Calculated properties

Crystal; System; Theory; Remark; Result
free-standing HfO2 slab (parent phase: monoclinic P21/c, orientation: (-111), cation layers: 6); with 2 H2O taken up on each face, doped with 2 N for O and 1 O vacancy per 44 Å² cell, dopants in the second cation layer; r2SCAN+rVV10; "not checked against measurements; sensitive to the arrangement of H; the k-mesh can miss a band edge"; "ionisation energy (face near the dopants) 6.42 eV; ionisation energy (far face) 6.11 eV; electron affinity (face near the dopants) 2.92 eV; electron affinity (far face) 2.60 eV; calculated band gap (counting any surface states) 3.51 eV"
antipolar Pbca Hf0.5Zr0.5O2 (211) slab in vacuum (5 cation layers); indexed on a 10.0 × 5.2 × 5.1 Å cell, Hf and Zr in alternate planes, at +3% biaxial strain, bare; one-shot HSE06 on r2SCAN+rVV10 orbitals and geometries; "not checked against measurements; it may have no barrier to the lower form; only metastable; the k-mesh can miss a band edge"; "ionisation energy (face with the higher vacuum level) 7.77 eV; ionisation energy (face with the lower vacuum level) 7.69 eV; electron affinity (face with the higher vacuum level) 2.20 eV; electron affinity (face with the lower vacuum level) 2.12 eV; calculated band gap (counting any surface states) 5.57 eV"